Simulation summary

| compound | space group | system | functional | remark | result |
|---|---|---|---|---|---|
| Y2IrRh | No. 225 | - | DFT (r2SCAN) | - | density of states within about 0.4 eV of the Fermi level 0.377 states/eV per atom |
| Ti5CuSb2 | No. 15 | - | hybrid DFT (HSE06) | - | density of states within about 0.4 eV of the Fermi level 0.695 states/eV per atom |
| Co5Ge | No. 65 | - | SOGGA | - | density of states within about 0.4 eV of the Fermi level 1.291 states/eV per atom; spin polarisation near the Fermi level -57.02 %; largest spin moment on one atom 1.467 μB |
| SrPdMnGe2 | No. 119 | neutral Pd antisite on the Ge site, 25 atoms/cell | vdW-DF-C09 | - | density of states within about 0.4 eV of the Fermi level 0.544 states/eV per atom; spin polarisation near the Fermi level 7.11 %; net spin moment of the cell 16.41 μB; largest spin moment on one atom 3.571 μB |
| In6ReO12 | No. 148 | neutral O-site vacancy (3-fold site), 38 atoms/cell | DFT-PBEsol | doubtful: the moment doesn't fit the electron count, so bands are partly filled on this k-mesh | density of states within about 0.4 eV of the Fermi level 0.189 states/eV per atom; spin polarisation near the Fermi level 55.29 %; net spin moment of the cell 3.567 μB; largest spin moment on one atom 1.263 μB |
| rock-salt NbC | - | Pb-for-Nb substitution, substitution level 1/16 | SG4 | - | density of states within about 0.4 eV of the Fermi level 0.369 states/eV per atom |
| Fe3Ir | No. 123 | - | DFT-PBEsol | - | density of states within about 0.4 eV of the Fermi level 0.842 states/eV per atom; spin polarisation near the Fermi level -4.45 %; largest spin moment on one atom 2.716 μB |
| Au12In3Bi | No. 38 | neutral In-site vacancy (site 2 of 2), 32 atoms/cell | DFT (r2SCAN) | - | density of states within about 0.4 eV of the Fermi level 0.282 states/eV per atom |
| Sc3P2Bi | No. 194 | Hf-for-Sc substitution (3-fold site), substitution level 1/18 | vdW-DF3-opt1 | - | density of states within about 0.4 eV of the Fermi level 0.406 states/eV per atom |
| Pd3AgCu2 | No. 123 | neutral Ag-site vacancy, 24 atoms/cell | MS-B86bl | doubtful | density of states within about 0.4 eV of the Fermi level 1.210 states/eV per atom |
| WTiC2 | No. 25 | - | DFT-PBEsol | - | density of states within about 0.4 eV of the Fermi level 0.765 states/eV per atom |
| La2AgCu3Al4 | No. 115 | - | hybrid DFT (HSE06) | - | density of states within about 0.4 eV of the Fermi level 0.514 states/eV per atom |
| In5As2Sb3 | No. 12 | neutral O at an interstitial site, 30 atoms/cell | HSE12 | - | density of states within about 0.4 eV of the Fermi level 0.346 states/eV per atom |
| Mo2WPt6Cu3 | Cmmm | - | optPBE-vdW | - | density of states within about 0.4 eV of the Fermi level 0.598 states/eV per atom; energy of mixing from WPt2Cu and MoPt2Cu in the P4/mmm structure -1.556 meV/atom |
| Pd3Bi2S2 | No. 199 | neutral interstitial Pd, 28 atoms/cell | DFT (LDA) | - | density of states within about 0.4 eV of the Fermi level 0.289 states/eV per atom |
| NbPt9Zn2 | No. 123 | neutral Pt-site vacancy (site 2 of 4), 24 atoms/cell | DFT-PBEsol | - | density of states within about 0.4 eV of the Fermi level 0.636 states/eV per atom |